Simulation summary

N2RuZr (R-3m), (11-20)-oriented surface, film thickness 10.0 Å by DFT-PBE => specific surface energy 2.67 J m⁻²
TaNO (C2/m), (001) surface, 19.2 Å film by DFT-PBE (remark: doubtful: it includes the strain energy of another functional's geometry) => specific surface energy 1.08 J m⁻²
InGaSTe (Pmn21), (100) surface, 8.2 Å film by DFT-PBEsol => specific surface energy 0.22 J m⁻²
F6Na2Th (P-62m), (10-10)-oriented surface, film thickness 15.6 Å by r2SCAN+D4 (remark: doubtful: it includes the strain energy of another functional's geometry) => specific surface energy 0.39 J m⁻²
GaInSb2 (P3m1), (11-20)-oriented surface, film thickness 8.9 Å by WC (remark: doubtful: it includes the strain energy of another functional's geometry) => specific surface energy 0.41 J m⁻²
Cs4FP (Pmn2_1), (100)-oriented surface, film thickness 5.7 Å by WC => specific surface energy 0.19 J m⁻²
GeSiTi (C2/c), (001)-oriented surface, film thickness 10.8 Å by DFT-PBE (remark: doubtful: it includes the strain energy of another functional's geometry) => specific surface energy 1.62 J m⁻²
AsGa2N (P3m1), (11-20)-oriented surface, film thickness 3.6 Å by MACE-MPA-0 (machine-learned potential) => specific surface energy 0.21 J m⁻²
IrLaSi3 (I4mm), (100)-oriented surface, film thickness 8.6 Å by DFT-PBE => specific surface energy 1.22 J m⁻²
CSi7 (Cm), (010)-oriented surface, film thickness 7.3 Å by WC (remark: doubtful: it includes the strain energy of another functional's geometry) => specific surface energy 1.29 J m⁻²
CdS2Zn (P3m1), (11-20)-oriented surface, film thickness 7.9 Å by PET-OMat-S (machine-learned potential) => specific surface energy 0.29 J m⁻²
PtPdSi (C2/m), (100) surface, 6.5 Å film by optB88-vdW (remark: doubtful: it includes the strain energy of another functional's geometry) => specific surface energy 1.36 J m⁻²
GeO4Si (Cmmm), (010)-oriented surface, film thickness 12.2 Å by r2SCAN+D3(BJ) => specific surface energy 1.49 J m⁻²
BiPb (P4/mmm), (110)-oriented surface, film thickness 4.9 Å by SevenNet-l3i5 (machine-learned potential) => specific surface energy 0.15 J m⁻²
Ru2TaTi (Fm-3m), (110)-oriented surface, film thickness 6.6 Å by DFT-PBEsol => specific surface energy 2.54 J m⁻²
Ge2N4Si (P2_1/m), (010)-oriented surface, film thickness 4.5 Å by PET-MAD-S 1.6 (machine-learned potential) => specific surface energy 2.57 J m⁻²
CNTi2 (R-3m), (11-20)-oriented surface, film thickness 8.9 Å by DFT (LDA) => specific surface energy 3.74 J m⁻²
orthorhombic LaScO3 (Pnma), (001) surface, 5.6 Å film by SevenNet-l3i5 (machine-learned potential) => specific surface energy 1.04 J m⁻²
Ba2BiIn (Amm2), (110)-oriented surface, film thickness 3.6 Å by PET-OMAD-S (machine-learned potential) => specific surface energy 0.41 J m⁻²
NiPtSi2 (Pmc2_1), (010)-oriented surface, film thickness 5.8 Å by DFT-PBE (remark: doubtful: it includes the strain energy of another functional's geometry) => specific surface energy 2.05 J m⁻²
NbTaTe8 (P422), (100)-oriented surface, film thickness 13.0 Å by PET-MAD-S 1.6 (machine-learned potential) => specific surface energy 0.06 J m⁻²
NiPtSi2Ti2 (P2_1/m), (010)-oriented surface, film thickness 3.7 Å by DFT-PBE (remark: doubtful: it includes the strain energy of another functional's geometry) => specific surface energy 2.08 J m⁻²
CoTi (Pm-3m), (110)-oriented surface, film thickness 8.3 Å by MEAM (force field) => specific surface energy 2.69 J m⁻²
Zn2Te3O8 (C2/c), (001) surface, 5.8 Å film by DFT-PBEsol => specific surface energy 0.42 J m⁻²